Computed values

Q: What does r2SCAN+rVV10 with HSE06 band edges give for La on Mo's site in 3R-MoS2 [R3m] (remark: the carriers may be the host's own; less sure for a partly filled d or f shell; this method missed its lab check)?
A: The transition level ε(−/2−) measured from the VBM is 0.77 eV and the transition level ε(−/2−) measured down from the CBM is 0.66 eV.

Task: estimate the hybrid DFT (HSE06) result for O2 on Se's site in free-standing monolayer 1T-ZrSe2 (remark: the same atoms are lower as another defect; such values missed their lab check).
Answer: transition level ε(0/2−) measured from the VBM 0.72 eV, transition level ε(0/2−) measured down from the CBM 0.49 eV and charge-state transition energy E(0/-2) on the absolute vacuum scale -5.46 eV

Task: estimate the DD-r2SCAN result for interstitial H in Cu2O [Pn-3m] (in its lowest form at each charge) (remark: not checked against measurements).
Answer: transition level ε(+/0) measured from the VBM 0.35 eV, pressure coefficient of the (+1/0) charge transition level with respect to the valence band edge -16 meV/GPa and pressure coefficient of the depth of the (+1/0) charge transition level below the conduction band edge 36 meV/GPa

Task: estimate the hybrid DFT (HSE06) result for P$_{\mathrm{O}}$ in alpha-quartz germanium(IV) oxide (remark: the host's gap may be too narrow; not checked against measurements).
Answer: transition level ε(3+/+) measured from the VBM 2.54 eV, transition level ε(3+/+) measured down from the CBM 3.31 eV, transition level ε(+/0) measured from the VBM 3.33 eV, transition level ε(+/0) measured down from the CBM 2.52 eV, transition level ε(0/−) measured from the VBM 4.36 eV and transition level ε(0/−) measured down from the CBM 1.49 eV

Task: estimate the r2SCAN with HSE06 band edges + a hydrogenic model with r2SCAN's band mass result for Zr$_{\mathrm{Ga}}$ in ZnInGaO$_{4}$ (IGZO) [R3m, No. 160] (remark: less sure for a partly filled d or f shell; the host's gap may be too narrow; this method missed its lab check).
Answer: transition level ε(+/0) measured from the VBM 3.00 eV and transition level ε(+/0) measured down from the CBM 0.03 eV

Task: estimate the r2SCAN with HSE06 band edges result for N$_{\mathrm{O}}$ in polar orthorhombic zirconium(IV) oxide (on the 4a site with 3 Zr + 1 O neighbours at a mean 2.23 Å) (remark: a charge may not be stable; an unsure finite-size correction; the carriers may be the host's own; the host's gap may be too narrow; this method missed its lab check).
Answer: transition level ε(5+/4+) measured from the VBM 0.28 eV and transition level ε(5+/4+) measured down from the CBM 5.21 eV

Task: estimate the r2SCAN with HSE06 band edges result for Mo$_{\mathrm{B}}$ in c-boron monophosphide (remark: less sure for a partly filled d or f shell).
Answer: transition level ε(+/0) measured from the VBM 0.84 eV, transition level ε(+/0) measured down from the CBM 1.12 eV, transition level ε(0/−) measured from the VBM 1.45 eV and transition level ε(0/−) measured down from the CBM 0.52 eV

Task: estimate the r2SCAN with HSE06 band edges result for Ni$_{\mathrm{i}}$ in 3C-carborundum (remark: a lower state may be missing; less sure for a partly filled d or f shell; a charge may not be stable).
Answer: transition level ε(2+/+) measured from the VBM 0.18 eV and transition level ε(2+/+) measured down from the CBM 2.05 eV

Task: estimate the rev-vdW-DF2 result for H on Se's site in free-standing monolayer 1T-SnSe2 (remark: a shallow level, mostly set by the cell's size; depends on the cell's size; such values missed their lab check).
Answer: transition level ε(+/0) measured from the VBM 0.41 eV, transition level ε(+/0) measured down from the CBM 0.31 eV and charge-state transition energy E(+1/0) on the absolute vacuum scale -5.77 eV

Task: estimate the hybrid DFT (HSE06) result for the F$_{\mathrm{O}}$–H$_{\mathrm{i}}$ complex in wurtzite beryllium monoxide [P6$_{3}$mc, No. 186] (in its lowest form at each charge) (remark: not checked against measurements).
Answer: transition level ε(0/2−) measured from the VBM 8.54 eV, pressure coefficient of the (0/-2) charge transition level with respect to the valence band edge 23 meV/GPa and pressure coefficient of the depth of the (0/-2) charge transition level below the conduction band edge 27 meV/GPa

Q: What does r2SCAN with HSE06 band edges give for W$_{\mathrm{La}}$ in A-lanthanum sesquioxide (remark: spin-orbit coupling matters here, and is left out; less sure for a partly filled d or f shell; r2SCAN misplaces the host's 4f levels; the host's gap may be too narrow)?
A: The transition level ε(3+/2+) measured from the VBM is 3.26 eV, the transition level ε(3+/2+) measured down from the CBM is 2.03 eV, the transition level ε(2+/0) measured from the VBM is 3.62 eV, the transition level ε(2+/0) measured down from the CBM is 1.67 eV, the transition level ε(0/−) measured from the VBM is 4.19 eV and the transition level ε(0/−) measured down from the CBM is 1.09 eV.

Task: estimate the r2SCAN+rVV10 with HSE06 band edges result for Re$_{\mathrm{Mo}}$ in 2H-molybdenum(IV) selenide (remark: spin-orbit coupling matters here, and is left out; less sure for a partly filled d or f shell).
Answer: transition level ε(+/0) measured from the VBM 1.05 eV and transition level ε(+/0) measured down from the CBM 0.34 eV

Q: What does DD-PBE0 on r2SCAN geometries give for interstitially incorporated Cu in amorphous SrTiO$_{3}$ (mean over cells' lowest sites) (remark: not checked against measurements; a learned potential made the glass)?
A: The transition level ε(2+/+) measured from the VBM is 2.69 eV.

In experiments on Si (Fd-3m), the defect level above the valence band is 0.95 eV (for Cr, donor (0/+), interstitial) and the defect level below the conduction band is 0.23 eV (for Cr, donor, interstitial Cr, n-type, DLTS).
Task: estimate the DD-RSH-CAM result for interstitial Cr in diamond cubic Si [Fd-3m] (remark: a lower state may be missing; a less sure level; may be too deep; less sure for a partly filled d or f shell; this method missed its lab check).
Answer: transition level ε(+/0) measured from the VBM 0.98 eV and transition level ε(+/0) measured down from the CBM 0.10 eV

Task: estimate the DD-RSH-CAM result for Ti$_{\mathrm{W}}$ in 2H-tungsten(IV) selenide (remark: less sure for a partly filled d or f shell; a lower state may be missing; this method missed its lab check).
Answer: transition level ε(0/−) measured from the VBM 0.30 eV and transition level ε(0/−) measured down from the CBM 1.20 eV

Task: estimate the hybrid DFT (HSE06) result for N$_{\mathrm{i}}$ in GaN (gallium mononitride) (in its lowest form at each charge) (remark: not checked against measurements).
Answer: transition level ε(0/−) measured from the VBM 2.60 eV, pressure coefficient of the (0/-1) charge transition level with respect to the valence band edge 2 meV/GPa and pressure coefficient of the depth of the (0/-1) charge transition level below the conduction band edge 36 meV/GPa

Q: What does dielectric-dependent range-separated hybrid r2SCAN give for free-standing h-BN monolayer with an Ni adatom (remark: such values missed their lab check)?
A: The transition level ε(+/0) measured from the VBM is 2.84 eV, the charge-state transition energy E(+1/0) on the absolute vacuum scale is -5.01 eV, the transition level ε(0/−) measured from the VBM is 6.11 eV and the charge-state transition energy E(0/-1) on the absolute vacuum scale is -1.74 eV.

Q: What does DD-RSH-CAM give for As$_{\mathrm{O}}$ in bixbyite dysprosium sesquioxide (remark: the host's gap may be too wide; this method missed its lab check; 4f levels left out)?
A: The transition level ε(3+/+) measured from the VBM is 3.00 eV, the transition level ε(3+/+) measured down from the CBM is 3.73 eV, the transition level ε(+/−) measured from the VBM is 4.38 eV and the transition level ε(+/−) measured down from the CBM is 2.36 eV.

Task: estimate the r2SCAN+rVV10 + spin-orbit coupling result for Cl on S's site in free-standing monolayer WS2 (2H) under 4% biaxial tension (remark: a shallow level, mostly set by the cell's size; depends on the cell's size; such values missed their lab check).
Answer: transition level ε(+/0) measured from the VBM 0.55 eV, transition level ε(+/0) measured down from the CBM 0.43 eV and charge-state transition energy E(+1/0) on the absolute vacuum scale -5.12 eV

Task: estimate the r2SCAN+rVV10 result for GaS (monolayer, freestanding) with OH in place of one sulfur atom (remark: such values missed their lab check).
Answer: transition level ε(+/0) measured from the VBM 1.70 eV, transition level ε(+/0) measured down from the CBM 1.10 eV, charge-state transition energy E(+1/0) on the absolute vacuum scale -4.79 eV, transition level ε(0/−) measured from the VBM 1.74 eV, transition level ε(0/−) measured down from the CBM 1.06 eV and charge-state transition energy E(0/-1) on the absolute vacuum scale -4.75 eV

Task: estimate the G0W0@r2SCAN + r2SCAN relaxation energies result for Co$_{\mathrm{i}}$ in corundum-type gallium sesquioxide (remark: a lower state may be missing; less sure for a partly filled d or f shell; an unsure finite-size correction; the carriers may be the host's own; a charge may not be stable; the host's gap may be too narrow; not converged with the cell's size; not checked against measurements).
Answer: transition level ε(4+/3+) measured from the VBM 0.33 eV

Q: What does DFT (r2SCAN) give for the Si$_{\mathrm{Al}}$–V$_{\mathrm{O}}$ complex in sapphire (aluminum(III) oxide) (in its lowest form at each charge) (remark: not checked against measurements)?
A: The transition level ε(−/2−) measured from the VBM is 6.02 eV, the pressure coefficient of the (-1/-2) charge transition level with respect to the valence band edge is 33 meV/GPa and the pressure coefficient of the depth of the (-1/-2) charge transition level below the conduction band edge is 17 meV/GPa.

Task: estimate the hybrid DFT (HSE06) result for Al$_{\mathrm{i}}$ in cubic boron monoarsenide [F$\bar{4}$3m, No. 216] (remark: a lower state may be missing; a less sure level; this method missed its lab check).
Answer: transition level ε(3+/2+) measured from the VBM 0.53 eV, transition level ε(3+/2+) measured down from the CBM 1.30 eV, transition level ε(2+/+) measured from the VBM 0.95 eV and transition level ε(2+/+) measured down from the CBM 0.88 eV

Q: What does DD-RSH-CAM give for Zr on Mo's site in 2H-MoTe2 [P63/mmc] (remark: less sure for a partly filled d or f shell)?
A: The transition level ε(0/−) measured from the VBM is 0.30 eV, the transition level ε(0/−) measured down from the CBM is 0.84 eV, the transition level ε(−/2−) measured from the VBM is 0.62 eV and the transition level ε(−/2−) measured down from the CBM is 0.52 eV.